Within rev-vdW-DF2, H2/Ni(111), clean surface (molecularly adsorbed at 1.20 per nm²) (remark: the same calculation in r2SCAN+rVV10 missed its lab check; partly dissociated, with a bond stretched by over 18%; at best metastable, as a reacted form is lower in r2SCAN+rVV10) is found to have a ΔE_ads (negative means binding) of -0.26 eV.
Within RPBE//rev-vdW-DF2, CH3C(CH3)NH adsorbed on Al-terminated NiAl(100) (remark: the same calculation in rev-vdW-DF2 missed its lab check) is found to have a binding energy to the surface (negative if bound) of -1.44 eV and a formation energy E_f with respect to gaseous CH4, NH3 and H2 of 2.04 eV.
Within RPBE//rev-vdW-DF2, AlH(CH3)F on Al/Ru-terminated RuAl(110) (remark: the same calculation in rev-vdW-DF2 missed its lab check; some starts fell apart, so it may be short-lived) is found to have a binding energy to the surface (negative if bound) of -2.08 eV and a formation energy ΔEf with respect to solid aluminum and gaseous CH4, HF and H2 of -2.28 eV.
Within HSE06-D3//r²SCAN+rVV10, adsorbed BF3 on clean In0.5Ga0.5As(110) (molecularly adsorbed at 0.69 per nm²) (remark: the same calculation in r2SCAN+rVV10 missed its lab check; the alloy is an ordered stand-in) is found to have a ΔE_ads (negative means binding) of -0.55 eV.
Within HSE06-D3//r²SCAN+rVV10, W(CO)6 adsorbed on bare rutile TiO2(110) (coverage 0.87 per nm², intact) (remark: not checked against measurements; depends on the slab's thickness) is found to have a ΔE_ads (negative means binding) of -1.09 eV.
Within RPBE//rev-vdW-DF2, adsorbed H2 on θ-CuAl2(101) with mixed Al/Cu termination (remark: the same calculation in rev-vdW-DF2 missed its lab check) is found to have a binding energy to the surface (negative if bound) of 0.01 eV.
adsorbed MoO2Cl2 on clean TiC(100) (molecularly adsorbed at 0.82 per nm²) was studied in rev-vdW-DF2 (remark: the same calculation in r2SCAN+rVV10 missed its lab check), where its ΔE_ads (negative means binding) equals -3.27 eV.
Within r²SCAN+rVV10, HfCp2Cl2 adsorbed on bare RuO2(110) (molecularly adsorbed at 0.85 per nm²) (remark: this method missed its lab check; partly dissociated, with a bond stretched by over 18%; the slab's magnetism is unchecked; the slab's magnetism is probably much exaggerated; at best metastable, as a reacted form is lower in r2SCAN+rVV10) is found to have a ΔE_ads (negative means binding) of -2.51 eV.
Ti(N(CH3)2)2Cl2 adsorbed on Al-terminated Al3Ti(110) precovered with 2.9 CH3CH(CH2)CH3 per nm² (supercell area of 1.4 nm²) was studied in optB88-vdW//rev-vdW-DF2 (remark: the same calculation in rev-vdW-DF2 missed its lab check on clean surfaces; the layer rearranges into a higher form than its reference, and a lower one may exist; the search may have missed a lower arrangement of the layer), where its binding energy to the surface (negative if bound) equals -1.26 eV and its adsorption energy relative to that on the clean surface (positive = destabilized) equals 0.97 eV.
Within rev-vdW-DF2//r²SCAN+rVV10, SiMe4 adsorbed on hydroxylated bixbyite In2O3(111), with 3.4 bridging OH per nm² (molecularly adsorbed at 0.56 per nm²) (remark: not checked against measurements) is found to have a ΔE_ads (negative means binding) of -0.46 eV.
1,3-C6H8 on PF3-precovered Mo(110) (3.6 nm⁻²) (1.12 nm² cell, chd: 1,3-cyclohexadiene) was studied in r²SCAN+rVV10//rev-vdW-DF2 (remark: the same calculation in rev-vdW-DF2 missed its lab check on clean surfaces), where its binding energy to the surface (negative if bound) equals -3.01 eV and its adsorption energy relative to that on the clean surface (positive = destabilized) equals 0.03 eV.
ZrCp(NMe2)3 adsorbed on a free monolayer of MoS2, with one top S in 16 missing (molecularly adsorbed at 0.72 per nm²) was studied in HSE06-D3//r²SCAN+rVV10 (remark: not checked against measurements; the gap nearly closes, so it's sensitive to the cell and method), where its ΔE_ads (negative means binding) equals -1.20 eV.
ZnF2* on Pt(111) was studied in optB88-vdW//rev-vdW-DF2 (remark: the same calculation in rev-vdW-DF2 missed its lab check), where its binding energy to the surface (negative if bound) equals -1.12 eV and its formation energy with Zn(s), HF(g) and H2(g) as reference states equals -0.81 eV.
Within optB88-vdW//rev-vdW-DF2, CH3NCH2/Al3Ta(110) (Al-terminated, Al precoverage 17.2 nm⁻²) (supercell area of 1.4 nm²) (remark: the same calculation in rev-vdW-DF2 missed its lab check on clean surfaces; the surface itself rearranges) is found to have a binding energy to the surface (negative if bound) of -1.78 eV and an adsorption energy relative to that on the clean surface (positive = destabilized) of -0.18 eV.
Within r²SCAN+rVV10//rev-vdW-DF2, BH3 adsorbed on Ru(0001) already carrying 11.8 O adatoms per square nanometre (supercell area of 1.02 nm²) (remark: the same calculation in rev-vdW-DF2 missed its lab check on clean surfaces) is found to have a binding energy to the surface (negative if bound) of -1.77 eV and an adsorption energy relative to that on the clean surface (positive = destabilized) of 1.57 eV.
GeH4 on W(110) bearing a (2×1) half layer of O at threefold sites (molecularly adsorbed at 0.88 per nm²) was studied in vdW-DF2 (remark: not checked against measurements; at best metastable, as a reacted form is lower in r2SCAN+rVV10), where its ΔE_ads (negative means binding) equals -0.23 eV.